Relaxed structures from a DFT study of interstitial Ta in InAl3P4 (P-43m)

They can include metastable forms and reference structures, such as a clean host or a free molecule. Learned potentials proposed many of the starting structures, and made any amorphous part.

A periodic cell (Al18In6P24Ta, charge +4, net moment 1 μB), relaxed in HSE06 with forces of up to 0.17 eV/Å left:
49
Lattice="-5.5794 -5.5794 5.5794 -5.5794 5.5794 5.5794 -5.5794 0 -11.1589" pbc="T T T"
P -7.13 1.424 -7.065
Al -8.423 -2.829 -5.798
In -5.477 0.113 -5.776
Al -8.437 2.783 -5.631
P -9.811 -4.139 -4.209
P -7.004 -1.383 -4.189
P -9.762 1.455 -4.197
Al -11.391 -2.823 -2.872
Al -11.186 2.791 -2.873
Ta -8.359 -2.787 -2.836
Al -2.779 0.005 -2.81
Al -8.364 0.208 -2.825
Al -5.589 2.793 -2.803
P -12.631 1.442 -1.564
P -7.013 -4.15 -1.462
P -9.756 -1.425 -1.453
P -4.101 -1.441 -1.474
P -7.005 1.478 -1.453
P -9.725 4.065 -1.502
In -5.567 -0.008 -0.036
In -11.316 0.105 0.043
Al -8.343 2.803 -0.038
Al -8.405 -2.763 0.164
P -12.617 -1.528 1.383
P -1.488 -1.457 1.435
P -7.01 -1.43 1.436
P -9.654 1.409 1.364
P -4.152 1.466 1.401
P -7.07 4.129 1.433
P -9.75 -4.162 1.462
Al -5.587 -2.795 2.747
Al -13.967 -0.174 2.708
Al -2.848 -0.002 2.704
Al -10.947 2.785 2.723
Al -5.598 2.771 2.74
Al -8.341 0.007 2.771
P -9.691 -1.459 4.04
P -7.058 -4.083 4.07
P -4.163 -1.431 4.06
P -7.043 1.468 4.082
In -5.744 5.436 5.38
Al -8.405 -2.802 5.533
In -5.618 -0.006 5.511
Al -8.359 2.775 5.537
In -11.016 -0.155 5.673
P -7.091 -1.424 6.953
P -9.716 1.489 6.987
Al -8.418 0 8.298
P -9.703 -1.466 9.632

A periodic cell (Al18In6P24Ta, charge +3, net moment 2 μB), relaxed in HSE06:
49
Lattice="-5.5794 -5.5794 5.5794 -5.5794 5.5794 5.5794 -5.5794 0 -11.1589" pbc="T T T"
Al -8.38 -0.038 -8.337
P -9.726 -1.465 -6.88
P -7.104 1.359 -6.922
Al -8.194 -2.994 -5.661
In -5.524 -0.026 -5.549
Al -8.368 2.791 -5.537
Ta -9.762 -1.392 -4.181
P -9.69 -4.114 -4.118
P -12.452 -1.462 -4.133
P -7.072 -1.478 -4.112
P -9.704 1.353 -4.128
P -12.605 4.119 -4.106
Al -2.787 0.002 -2.79
Al -11.129 2.791 -2.809
Al -11.222 -3.001 -2.605
Al -8.196 0.133 -2.634
P -9.656 -1.486 -1.494
P -4.153 -1.432 -1.474
P -12.512 1.359 -1.541
P -9.693 4.114 -1.468
P -7.005 -4.143 -1.435
P -15.247 -1.462 -1.436
P -6.936 1.547 -1.354
Al -8.299 -2.833 0.028
In -11.136 -0.043 0.018
In -5.53 -0.003 0.048
Al -8.37 2.827 0.036
P -9.719 1.452 1.43
P -7.024 4.165 1.449
P -9.694 -4.116 1.462
P -12.599 -1.471 1.478
P -6.998 -1.456 1.478
P -4.075 1.458 1.498
Al -8.4 -0.022 2.748
Al -5.539 2.857 2.739
Al -11.091 -2.754 2.812
Al -5.581 -2.832 2.832
Al -13.9 0.002 2.828
Al -11.154 2.746 2.821
P -7.174 1.626 3.973
P -7.03 -4.152 4.132
P -9.643 -1.444 4.174
In -5.799 0.261 5.361
Al -8.311 -2.827 5.59
In -11.121 0.006 5.595
Al -8.427 2.852 5.601
In -5.592 5.566 5.561
P -9.674 1.46 7.062
Al -8.348 -0.035 8.345

A periodic cell (Al18In6P24Ta, charge +2, net moment 3 μB), relaxed in HSE06:
49
Lattice="-5.5794 -5.5794 5.5794 -5.5794 5.5794 5.5794 -5.5794 0 -11.1589" pbc="T T T"
P -7.033 1.464 -7.016
Al -8.525 -2.652 -5.715
In -5.585 0.016 -5.567
Al -8.383 2.818 -5.583
P -9.667 -4.154 -4.139
P -7.027 -1.502 -4.133
P -12.606 -1.444 -4.117
P -9.706 1.461 -4.126
P -12.597 4.123 -4.094
Al -11.178 -2.829 -2.83
Al -8.338 0.022 -2.831
Al -2.754 0.04 -2.797
Al -11.186 2.752 -2.775
Al -5.436 -2.653 -2.644
P -9.573 -1.586 -1.597
P -6.998 -4.154 -1.491
P -7.039 1.465 -1.47
P -4.04 -1.362 -1.367
P -12.644 1.436 -1.375
P -9.781 4.035 -1.369
In -10.963 -0.21 -0.207
Al -8.335 -2.832 0.001
In -5.596 0.042 0.025
Al -8.368 2.756 0.03
P -7.057 -1.447 1.429
Ta -12.558 1.395 1.397
P -7.05 4.125 1.45
P -9.71 -4.116 1.455
P -12.613 -1.38 1.453
P -9.784 1.436 1.464
P -4.123 1.481 1.452
Al -11.151 -2.761 2.797
Al -5.61 -2.796 2.755
Al -8.396 -0.02 2.799
Al -2.776 0.042 2.763
Al -5.596 2.784 2.782
Al -14.082 -0.138 2.933
P -4.21 -1.359 4.038
P -7.006 -4.117 4.142
P -9.687 -1.476 4.128
P -7.071 1.465 4.104
P -4.136 4.1 4.114
Al -8.353 -2.79 5.586
In -11.118 -0.046 5.586
In -5.624 0.042 5.582
Al -8.344 2.778 5.616
In -5.573 5.535 5.556
P -9.703 1.449 7.043
Al -8.393 -0.023 8.389

A periodic cell (Al18In6P24Ta, charge +1, net moment 2 μB), relaxed in HSE06:
49
Lattice="-5.5794 -5.5794 5.5794 -5.5794 5.5794 5.5794 -5.5794 0 -11.1589" pbc="T T T"
P -7.026 1.455 -7.03
Al -8.51 -2.658 -5.721
In -5.595 -0.003 -5.557
Al -8.378 2.789 -5.586
In -11.128 5.551 -5.584
P -9.659 -4.122 -4.144
P -7.032 -1.521 -4.128
P -12.616 -1.446 -4.118
P -9.714 1.451 -4.123
P -12.592 4.125 -4.105
Al -11.169 -2.825 -2.835
Al -13.96 -0.007 -2.767
Al -8.339 0.006 -2.829
Al -2.746 0.035 -2.796
Al -11.182 2.761 -2.769
Al -5.439 -2.658 -2.652
P -9.597 -1.568 -1.57
P -6.995 -4.124 -1.495
P -7.045 1.457 -1.457
P -4.046 -1.355 -1.367
P -12.657 1.468 -1.391
P -9.763 4.063 -1.388
In -11.016 -0.227 -0.159
Al -8.332 -2.829 -0.004
In -5.604 0.037 0.033
Al -8.379 2.766 0.029
P -7.062 -1.447 1.443
Ta -12.557 1.383 1.394
P -7.04 4.125 1.45
P -9.698 -4.127 1.453
P -12.634 -1.474 1.475
P -9.777 1.47 1.476
P -4.124 1.482 1.452
Al -11.15 -2.79 2.796
Al -5.605 -2.793 2.759
Al -8.408 -0.002 2.786
Al -2.772 0.037 2.757
Al -5.589 2.793 2.789
Al -14.027 -0.155 2.88
P -4.209 -1.353 4.042
P -7 -4.118 4.145
P -9.695 -1.472 4.12
P -7.071 1.468 4.106
P -4.123 4.105 4.119
Al -8.359 -2.785 5.579
In -11.139 -0.029 5.566
In -5.629 0.039 5.586
Al -8.347 2.785 5.612
P -9.707 1.448 7.036

A periodic cell (Al18In6P24Ta, net moment 1 μB), relaxed in HSE06 with forces of up to 0.18 eV/Å left:
49
Lattice="-5.5794 -5.5794 5.5794 -5.5794 5.5794 5.5794 -5.5794 0 -11.1589" pbc="T T T"
P -7.03 1.468 -7.043
P -9.695 4.107 -7.04
Al -8.462 -2.652 -5.672
In -5.597 0.015 -5.556
Al -8.363 2.8 -5.575
In -11.118 5.557 -5.568
P -9.655 -4.132 -4.124
P -7.042 -1.464 -4.119
P -9.718 1.473 -4.116
P -12.607 4.121 -4.119
Al -11.157 -2.821 -2.845
Al -13.941 -0.003 -2.766
Al -8.336 0.027 -2.829
Al -2.754 0.028 -2.803
Al -11.207 2.758 -2.764
Al -5.482 -2.65 -2.707
P -9.584 -1.566 -1.576
P -7.013 -4.134 -1.508
P -4.06 -1.377 -1.389
P -12.659 1.461 -1.394
P -7.048 1.476 -1.449
P -9.776 4.059 -1.384
In -11.011 -0.219 -0.161
Al -8.31 -2.828 -0.011
In -5.606 0.029 0.019
Al -8.39 2.766 0.044
Ta -12.562 1.386 1.398
P -9.687 -4.112 1.452
P -12.634 -1.452 1.477
P -7.043 -1.456 1.457
P -9.768 1.463 1.478
P -4.127 1.469 1.455
P -7.033 4.117 1.455
Al -11.159 -2.781 2.782
Al -5.592 -2.811 2.765
Al -8.408 -0.001 2.771
Al -2.774 0.026 2.768
Al -5.586 2.787 2.797
Al -14.036 -0.154 2.883
P -7.004 -4.133 4.143
P -9.698 -1.471 4.116
P -4.197 -1.375 4.064
P -7.061 1.451 4.11
Al -8.365 -2.796 5.572
In -11.161 -0.022 5.552
In -5.616 0.032 5.601
Al -8.355 2.772 5.603
P -7.047 -1.461 7.035
P -9.707 1.431 7.03

A periodic cell (Al18In6P24Ta, charge -1), relaxed in HSE06 with forces of up to 0.17 eV/Å left:
49
Lattice="-5.5794 -5.5794 5.5794 -5.5794 5.5794 5.5794 -5.5794 0 -11.1589" pbc="T T T"
Al -8.352 0.015 -8.384
P -7.044 1.466 -7.032
P -9.697 4.114 -7.037
Al -8.464 -2.714 -5.671
In -5.598 -0.004 -5.561
Al -8.347 2.823 -5.563
In -11.182 0.021 -5.541
P -9.683 -4.13 -4.11
P -7.031 -1.489 -4.128
P -9.696 1.472 -4.121
P -12.601 4.121 -4.124
Al -11.161 -2.835 -2.826
Al -13.944 0.007 -2.768
Al -8.315 0.006 -2.846
Al -2.767 0.016 -2.812
Al -11.19 2.749 -2.771
Al -5.488 -2.712 -2.698
P -9.589 -1.556 -1.574
P -7.032 -4.125 -1.478
P -7.038 1.474 -1.465
P -4.075 -1.39 -1.397
P -12.665 1.474 -1.432
P -9.754 4.061 -1.398
In -10.987 -0.155 -0.184
Al -8.335 -2.838 -0.006
In -16.701 -0.001 0.01
In -5.613 0.022 0.014
Al -8.382 2.751 0.035
Ta -12.557 1.379 1.393
P -9.704 -4.117 1.461
P -7.055 -1.456 1.46
P -12.629 -1.413 1.468
P -9.734 1.473 1.494
P -4.128 1.462 1.456
P -7.026 4.112 1.451
Al -11.173 -2.757 2.764
Al -5.596 -2.803 2.763
Al -8.402 0.012 2.784
Al -5.584 2.786 2.803
Al -14.045 -0.086 2.889
P -7.019 -4.134 4.127
P -9.703 -1.467 4.12
P -4.188 -1.391 4.079
P -7.047 1.449 4.132
Al -8.368 -2.795 5.57
In -11.169 -0.006 5.55
Al -8.358 2.778 5.605
P -7.051 -1.468 7.042
P -9.712 1.434 7.031

A periodic cell (Al18In6P24Ta, charge +5), relaxed in DD-RSH-CAM:
49
Lattice="-5.5794 -5.5794 5.5794 -5.5794 5.5794 5.5794 -5.5794 0 -11.1589" pbc="T T T"
P -7.052 -1.449 -9.673
P -7.115 1.419 -7.019
Al -8.383 -2.789 -5.817
In -5.443 0.146 -5.727
Al -8.417 2.796 -5.596
P -7.006 -1.434 -4.151
P -9.747 1.472 -4.166
P -9.73 -4.155 -4.147
Al -11.409 -2.788 -2.809
Ta -8.37 -2.786 -2.791
Al -2.759 -0.003 -2.76
Al -8.373 0.235 -2.788
Al -11.17 2.796 -2.831
Al -5.574 2.795 -2.751
P -12.595 1.423 -1.523
P -7.014 -4.153 -1.43
P -9.737 -1.438 -1.427
P -4.08 -1.426 -1.407
P -6.997 1.472 -1.413
P -9.73 4.05 -1.425
In -5.555 0.001 0.019
Al -8.324 2.796 0.019
In -11.293 0.145 0.14
Al -8.361 -2.787 0.238
P -12.59 -1.526 1.423
P -9.626 1.42 1.442
P -4.138 1.472 1.448
P -9.73 -4.159 1.522
P -6.995 -1.421 1.487
P -7.055 4.127 1.479
Al -2.84 0.002 2.742
Al -5.583 -2.802 2.789
Al -13.949 -0.229 2.79
Al -8.322 0.001 2.837
Al -10.914 2.79 2.808
Al -5.583 2.77 2.789
P -7.044 -4.085 4.121
P -9.687 -1.454 4.091
P -4.166 -1.424 4.089
P -7.026 1.472 4.133
In -5.748 5.416 5.408
Al -8.4 -2.805 5.574
In -5.604 0.002 5.555
Al -8.341 2.775 5.587
In -10.987 -0.164 5.745
P -7.08 -1.422 6.984
P -9.698 1.494 7.041
Al -8.403 -0.003 8.338
P -9.685 -1.457 9.676

A periodic cell (Al18In6P24Ta, charge +4, net moment 1 μB), relaxed in DD-RSH-CAM with forces of up to 0.23 eV/Å left:
49
Lattice="-5.5794 -5.5794 5.5794 -5.5794 5.5794 5.5794 -5.5794 0 -11.1589" pbc="T T T"
P -7.134 1.427 -7.067
Al -8.424 -2.828 -5.797
In -5.475 0.116 -5.779
Al -8.437 2.783 -5.63
P -9.812 -4.141 -4.211
P -7 -1.382 -4.193
P -9.76 1.456 -4.195
Al -11.39 -2.822 -2.872
Al -11.185 2.791 -2.872
Ta -8.357 -2.787 -2.836
Al -2.779 0.005 -2.809
Al -8.364 0.205 -2.825
Al -5.589 2.793 -2.803
P -12.634 1.445 -1.567
P -7.008 -4.155 -1.459
P -9.76 -1.424 -1.451
P -4.098 -1.443 -1.475
P -7.007 1.48 -1.454
P -9.723 4.061 -1.504
In -5.568 -0.008 -0.037
In -11.318 0.106 0.044
Al -8.343 2.803 -0.038
Al -8.406 -2.762 0.161
P -12.619 -1.531 1.384
P -1.491 -1.459 1.438
P -7.012 -1.432 1.438
P -9.65 1.41 1.365
P -4.15 1.468 1.403
P -7.074 4.127 1.436
P -9.747 -4.159 1.465
Al -5.587 -2.795 2.747
Al -13.966 -0.175 2.709
Al -2.849 -0.002 2.704
Al -10.947 2.784 2.722
Al -5.597 2.772 2.741
Al -8.34 0.006 2.771
P -9.688 -1.462 4.036
P -7.061 -4.08 4.068
P -4.162 -1.433 4.057
P -7.045 1.471 4.08
In -5.746 5.436 5.38
Al -8.406 -2.802 5.533
In -5.618 -0.005 5.511
Al -8.359 2.774 5.537
In -11.014 -0.157 5.675
P -7.093 -1.426 6.955
P -9.713 1.492 6.99
Al -8.418 0 8.299
P -9.7 -1.468 9.63

A periodic cell (Al18In6P24Ta, charge +3, net moment 2 μB), relaxed in DD-RSH-CAM:
49
Lattice="-5.5794 -5.5794 5.5794 -5.5794 5.5794 5.5794 -5.5794 0 -11.1589" pbc="T T T"
Al -8.38 -0.04 -8.335
P -9.726 -1.466 -6.881
P -7.107 1.36 -6.924
Al -8.193 -2.994 -5.663
In -5.523 -0.028 -5.549
Al -8.369 2.789 -5.536
Ta -9.761 -1.392 -4.181
P -9.687 -4.113 -4.115
P -12.453 -1.463 -4.132
P -7.073 -1.48 -4.11
P -9.703 1.351 -4.127
P -12.607 4.116 -4.103
Al -2.788 0.002 -2.79
Al -11.128 2.789 -2.81
Al -11.223 -3 -2.604
Al -8.194 0.132 -2.632
P -9.652 -1.489 -1.495
P -4.151 -1.434 -1.476
P -12.513 1.359 -1.544
P -9.69 4.111 -1.472
P -7.007 -4.14 -1.438
P -15.245 -1.465 -1.437
P -6.937 1.551 -1.355
Al -8.297 -2.833 0.029
In -11.137 -0.045 0.018
In -5.53 -0.002 0.049
Al -8.371 2.827 0.035
P -9.717 1.454 1.432
P -9.692 -4.113 1.464
P -12.602 -1.474 1.481
P -6.999 -1.458 1.481
P -4.071 1.461 1.501
P -7.027 4.163 1.45
Al -8.4 -0.022 2.748
Al -5.539 2.857 2.738
Al -11.091 -2.754 2.812
Al -5.58 -2.831 2.834
Al -13.9 0.002 2.828
Al -11.153 2.746 2.821
P -7.182 1.634 3.965
P -7.033 -4.15 4.13
P -9.64 -1.446 4.172
In -5.804 0.265 5.357
Al -8.309 -2.826 5.59
In -11.12 0.007 5.595
Al -8.428 2.853 5.602
In -5.591 5.566 5.562
P -9.671 1.462 7.065
Al -8.348 -0.037 8.345

A periodic cell (Al18In6P24Ta, charge +2, net moment 3 μB), relaxed in DD-RSH-CAM:
49
Lattice="-5.5794 -5.5794 5.5794 -5.5794 5.5794 5.5794 -5.5794 0 -11.1589" pbc="T T T"
P -7.036 1.467 -7.018
Al -8.525 -2.652 -5.715
In -5.585 0.017 -5.568
Al -8.383 2.819 -5.582
P -9.667 -4.152 -4.137
P -7.028 -1.502 -4.131
P -12.609 -1.445 -4.114
P -9.704 1.464 -4.124
P -12.599 4.12 -4.091
Al -11.179 -2.828 -2.83
Al -8.338 0.023 -2.832
Al -2.754 0.04 -2.797
Al -11.188 2.751 -2.774
Al -5.435 -2.653 -2.644
P -9.566 -1.592 -1.604
P -6.999 -4.152 -1.49
P -7.041 1.468 -1.473
P -4.036 -1.364 -1.368
P -12.645 1.436 -1.373
P -9.779 4.031 -1.371
In -10.959 -0.214 -0.21
Al -8.335 -2.832 0.002
In -5.596 0.042 0.025
Al -8.369 2.755 0.031
P -7.06 -1.448 1.431
Ta -12.56 1.397 1.399
P -9.708 -4.113 1.458
P -12.613 -1.379 1.453
P -9.784 1.435 1.464
P -4.121 1.483 1.454
P -7.053 4.122 1.453
Al -11.152 -2.759 2.797
Al -5.611 -2.796 2.755
Al -8.398 -0.019 2.798
Al -2.776 0.042 2.763
Al -5.596 2.783 2.782
Al -14.082 -0.139 2.934
P -4.209 -1.361 4.034
P -7.008 -4.115 4.14
P -9.684 -1.479 4.126
P -7.074 1.467 4.101
P -4.134 4.097 4.111
Al -8.353 -2.79 5.586
In -11.118 -0.046 5.587
In -5.624 0.043 5.582
Al -8.344 2.777 5.617
In -5.573 5.534 5.556
P -9.701 1.451 7.047
Al -8.393 -0.023 8.391

A periodic cell (Al18In6P24Ta, charge +1, net moment 2 μB), relaxed in DD-RSH-CAM:
49
Lattice="-5.5794 -5.5794 5.5794 -5.5794 5.5794 5.5794 -5.5794 0 -11.1589" pbc="T T T"
P -7.029 1.458 -7.032
Al -8.51 -2.658 -5.72
In -5.594 -0.002 -5.558
Al -8.377 2.791 -5.585
In -11.128 5.55 -5.584
P -9.66 -4.119 -4.141
P -7.034 -1.521 -4.126
P -12.619 -1.447 -4.116
P -9.712 1.455 -4.121
P -12.595 4.122 -4.102
Al -11.17 -2.824 -2.836
Al -13.96 -0.007 -2.765
Al -8.338 0.008 -2.829
Al -2.746 0.036 -2.796
Al -11.183 2.759 -2.767
Al -5.439 -2.657 -2.651
P -9.59 -1.574 -1.578
P -6.998 -4.122 -1.494
P -7.048 1.46 -1.459
P -4.042 -1.357 -1.37
P -12.655 1.465 -1.388
P -9.76 4.059 -1.391
In -11.012 -0.23 -0.163
Al -8.331 -2.828 -0.002
In -5.604 0.037 0.032
Al -8.381 2.765 0.03
P -7.064 -1.447 1.446
Ta -12.561 1.386 1.399
P -9.696 -4.124 1.456
P -12.632 -1.471 1.473
P -9.78 1.468 1.474
P -4.122 1.483 1.453
P -7.043 4.122 1.453
Al -11.15 -2.788 2.795
Al -5.606 -2.793 2.759
Al -8.41 -0.002 2.786
Al -2.771 0.037 2.757
Al -5.589 2.792 2.788
Al -14.027 -0.154 2.881
P -4.205 -1.355 4.038
P -7.002 -4.117 4.144
P -9.693 -1.475 4.118
P -7.074 1.469 4.103
P -4.12 4.102 4.116
Al -8.359 -2.785 5.579
In -11.139 -0.031 5.567
In -5.628 0.039 5.585
Al -8.347 2.784 5.613
P -9.705 1.45 7.04

A periodic cell (Al18In6P24Ta, net moment 1 μB), relaxed in DD-RSH-CAM:
49
Lattice="-5.5794 -5.5794 5.5794 -5.5794 5.5794 5.5794 -5.5794 0 -11.1589" pbc="T T T"
P -7.03 1.468 -7.039
Al -8.458 -2.654 -5.67
In -5.593 0.011 -5.559
Al -8.37 2.8 -5.576
In -11.121 5.551 -5.566
P -9.659 -4.132 -4.125
P -7.045 -1.462 -4.114
P -9.722 1.471 -4.115
P -12.612 4.115 -4.11
Al -11.158 -2.821 -2.844
Al -13.948 -0.007 -2.768
Al -8.341 0.027 -2.826
Al -2.756 0.029 -2.798
Al -11.203 2.76 -2.758
Al -5.483 -2.653 -2.71
P -9.593 -1.56 -1.574
P -7.012 -4.133 -1.503
P -4.063 -1.382 -1.395
P -12.661 1.457 -1.399
P -7.049 1.475 -1.45
P -9.763 4.061 -1.389
In -11.012 -0.212 -0.16
Al -8.318 -2.826 -0.016
In -5.605 0.028 0.017
Al -8.389 2.766 0.044
Ta -12.564 1.389 1.401
P -9.687 -4.112 1.453
P -12.632 -1.452 1.472
P -7.048 -1.459 1.45
P -9.762 1.458 1.48
P -4.124 1.473 1.452
P -7.038 4.117 1.459
Al -11.158 -2.778 2.785
Al -5.593 -2.802 2.766
Al -8.403 -0.005 2.775
Al -2.774 0.029 2.767
Al -5.587 2.785 2.794
Al -14.032 -0.149 2.878
P -7.001 -4.13 4.142
P -9.691 -1.476 4.116
P -4.183 -1.382 4.062
P -7.066 1.458 4.111
P -4.12 4.103 4.116
Al -8.358 -2.794 5.573
In -11.157 -0.028 5.553
In -5.612 0.03 5.591
Al -8.359 2.777 5.604
P -7.041 -1.456 7.036
P -9.709 1.437 7.034

A periodic cell (Al18In6P24Ta, charge -1), relaxed in DD-RSH-CAM:
49
Lattice="-5.5794 -5.5794 5.5794 -5.5794 5.5794 5.5794 -5.5794 0 -11.1589" pbc="T T T"
Al -8.353 0.019 -8.383
P -7.043 1.467 -7.028
Al -8.461 -2.716 -5.67
In -11.177 0.02 -5.55
In -5.594 -0.01 -5.563
Al -8.352 2.822 -5.563
P -9.681 -4.127 -4.107
P -7.035 -1.489 -4.124
P -9.698 1.47 -4.118
P -12.603 4.118 -4.113
Al -11.162 -2.834 -2.825
Al -13.949 0.004 -2.772
Al -8.32 0.005 -2.842
Al -2.77 0.018 -2.807
Al -11.187 2.749 -2.767
Al -5.489 -2.714 -2.7
P -9.597 -1.553 -1.571
P -7.032 -4.124 -1.477
P -7.043 1.475 -1.466
P -4.075 -1.397 -1.402
P -12.666 1.468 -1.434
P -9.744 4.061 -1.405
In -10.989 -0.151 -0.182
Al -8.34 -2.837 -0.011
In -16.702 -0.004 0.012
In -5.612 0.02 0.008
Al -8.383 2.752 0.035
Ta -12.557 1.382 1.394
P -9.704 -4.114 1.461
P -7.058 -1.458 1.453
P -12.625 -1.414 1.465
P -9.732 1.468 1.493
P -4.127 1.463 1.454
P -7.034 4.112 1.457
Al -11.172 -2.757 2.768
Al -5.599 -2.798 2.763
Al -8.398 0.008 2.785
Al -5.583 2.787 2.801
Al -14.041 -0.083 2.886
P -7.018 -4.131 4.127
P -9.697 -1.47 4.119
P -4.179 -1.399 4.075
P -7.051 1.455 4.13
P -4.118 4.112 4.12
Al -8.365 -2.794 5.572
In -11.167 -0.01 5.551
Al -8.357 2.782 5.607
P -7.046 -1.463 7.041
P -9.712 1.441 7.033
